DFT results

r2SCAN meta-GGA predicts that PdAu2Ga3 (Pmc21) has a volume per atom of 17 A^3/atom.
r²SCAN+rVV10 gives Bi4Rb3Tl7 (#12) a volume per atom of 35 A^3/atom.